DFT results

According to r2SCAN+rVV10, ilmenite-type sodium bismuthate has a shear modulus of 33 GPa and a Young's modulus of 87 GPa.
At the r2SCAN+U level, CrAlCl6 (R3) (remark: the magnetic order is undecided) shows a net magnetic moment of 0.38 μB per atom.
At the r2SCANh level, NbGaBa2O6 (Fm-3m) shows a net magnetic moment of 0.00 μB per atom.
According to DFT (r2SCAN), La2MoO6 (I41/acd) has a density of 5.78 g/cm³, an energy above competing phases of -56 meV/atom and a cohesive energy of 6.57 eV/atom.
According to DFT (PBE), barium tetraphosphate (P-1) has a volume of 16.9 Å³ per atom.
At the DFT (PBE) level, niobium monoxide (Pm-3m) shows a formation energy of -2.02 eV per atom. As measured, NbO (Pm-3m) has a formation enthalpy of -408.78 kJ/mol (298 K).
According to hybrid DFT (HSE06), Lu2MgZrO6 (Cmc21) has a net magnetic moment of 0.00 μB per atom.
At the DFT (r2SCAN) level, CdGe2P2 (P1) (remark: the crystal is unstable) shows an energy given off on taking up O2 of 6.39 eV per molecule.
According to DFT (r2SCAN), Cs2AsF7 (P4/nmm) has a formation energy of -2.60 eV per atom.
At the DFT (r2SCAN) level, Ta2Na8S9 (P-1) (treated as non-magnetic) shows a computed least direct gap of 2.54 eV.
At the the free ion's multiplets level, AuNi4Yb (F-43m) shows a free f ion's effective moment at 300 K of 4.5 μB.
At the DFT (PBEsol) level, Zr2Al (I4/mmm) shows a formation energy of -0.29 eV per atom.
According to PBE+U, FeCsO2 (Cc) has a volume of 19.1 Å³ per atom.
At the DFT (r2SCAN) level, CaSi3 (I4/mmm) shows a density of 2.78 g/cm³, an energy above competing phases of 163 meV/atom, a cohesive energy of 4.18 eV/atom and a states at Fermi level of 0.28 per eV per atom.
According to DFT (r2SCAN), Fe3Si2Te6 (P-31c) has a computed band gap of 0.25 eV.
At the hybrid DFT (HSE06) level, Sr2SmAlO5 (Fmmm) (remark: 4f levels left out) shows a computed band gap of 4.96 eV.
According to DFT (r2SCAN), MnCuLiS2 (P2/m) has a spin polarisation of a current along its best direction of 0.0 %, a largest altermagnetic splitting of 0.00 eV and a mean altermagnetic splitting of 0.000 eV.
According to DFT (r2SCAN), GaInBa (P63/mmc) has a volume of 32.6 Å³ per atom.
According to DFT (PBE), RhRu3Hf2Si2 (Pn-3m) has a formation energy of -0.74 eV per atom.
At the constrained RPA (on r2SCAN's bands without spin) level, KCuAlF6 (P4mm) (bands: r2scan) shows a repulsion U in the frontier d bands by constrained RPA of 5.3 eV, a Hund's coupling J in the frontier d bands by constrained RPA of 0.60 eV, a ratio U/W of the frontier d bands by constrained RPA of 2.58 and a ratio of the cost of moving an electron between two ions to its orbitals' spread by hopping of 3.66.
According to DFT (PBE), In3Mg (Pmmn) has a bulk modulus of 36 GPa.
According to r2SCAN+rVV10, demicheleite-(Cl) (bismuth sulfochloride) has a binding energy of chains of 330 meV/Å.
According to PBEsol+DMFT at 600 K with a fixed double counting, paramagnetic, CoNiTlSe2 (I-4m2) (double counting: fixed, kelvin: 600) has a paramagnet's gap by DMFT of 0.0 eV, a mass enhancement by DMFT of 2.2, an electronic heat capacity coefficient γ by DMFT, per formula unit of 31.3 mJ/(mol K²), a paramagnet's largest lasting local moment along one axis by DMFT of 1.2 μB and a largest instantaneous local moment along one axis by DMFT of 1.75 μB.
At the DFT (r2SCAN) level, ZrIr2H7 (C2) shows a net magnetic moment of 0.00 μB per atom.
At the DFT (PBE) level, MgSrSi (P4/nmm) shows a formation energy of -0.41 eV per atom.
At the r2SCAN+rVV10 level, BaAgCu2O4 (Cmmm) (remark: the magnetic order is undecided) shows a largest atomic moment of 0.42 μB, a magnetisation of 0.00 T, a size of the spin polarisation at Fermi level of 0.0 % and a lead of parallel spins over the best other order of -1.8 meV per magnetic atom.
At the DFT (r2SCAN) level, Li2FeAuAs2 (P-4m2) shows a formation energy of -0.35 eV per atom.
At the DFT (r2SCAN) level, HfTiF6 (Fm-3m) shows a formation energy of -3.72 eV per atom.
According to r2SCAN+U, KMn2O4 (P21/m) has a net magnetic moment of 0.00 μB per atom.
At the DFT (PBE) level, AlIr5Hf2B2 (P4/mbm) shows a formation energy of -0.83 eV per atom.
At the DFT (PBE) level, Ga2Sc (Imma) shows a formation energy of -0.56 eV per atom.
At the r2SCAN+U level, FeSrO2F (P4/mmm) shows a largest atomic moment of 3.90 μB, a magnetisation of 0.00 T and a lead of parallel spins over the best other order of -263.7 meV per magnetic atom.